Computed values

DFT (PBEsol) gives Ge1 O8 Si1 Sn2 in Immm a mean electron mass of 0.24 electron masses. vdW-DF-cx predicts that a 2D sheet of Mo1 Te4 W1 in Cm (1-layer) has a mean electron mass of 0.44 electron masses. r2SCAN+D4 predicts that Bi4 S1 Se5 in C2/m has a mean electron mass of 0.14 electron masses. DFT (PBEsol) gives Al1 Ga4 P5 in Imm2 (remark: doubtful) a mean electron mass of 0.35 electron masses. TPSS predicts that a 2D sheet of orthorhombic Sb2Se3 in Pnma (thickness of 2 layers) has a mean electron mass of 0.20 electron masses. DFT (PBE) predicts that alpha-GeS (remark: doubtful) has a mean electron mass of 0.31 electron masses. r2SCAN meta-GGA gives As2 Ga4 P1 Sb1 in P-42m a mean electron mass of 0.06 electron masses. DFT (PBE) gives C2 Li4 O1 S5 in P1 (remark: doubtful) a mean electron mass of 3.08 electron masses. DFT (PBEsol) gives Ba1 Ca1 O6 Zr2 in I-42m a mean electron mass of 0.99 electron masses. PBE+D3(BJ) predicts that a 2D sheet of Cd1 Cl2 in P-4m2 (1-layer) has a mean electron mass of 0.57 electron masses. r2SCAN meta-GGA gives Ga1 In2 O6 Sc1 in R3 a mean electron mass of 0.29 electron masses. DFT-LDA predicts that Ba1 O6 Sr1 Ti1 Zr1 in F-43m has a mean electron mass of 0.55 electron masses. DFT (PBEsol) predicts that Cd2 Pb3 S3 Te2 in R3m has a mean electron mass of 0.20 electron masses. PBE+D3 predicts that a sheet of In2Ga2SSe3 in Cm (2 layers) has a mean electron mass of 0.15 electron masses. PBEsol+D3 gives Al3 Hg2 In1 Te8 in C2 a mean electron mass of 0.19 electron masses. r2SCAN meta-GGA gives a 2D sheet of Hf3 S4 Se2 in Cm (1-layer) (remark: doubtful) a mean electron mass of 0.41 electron masses.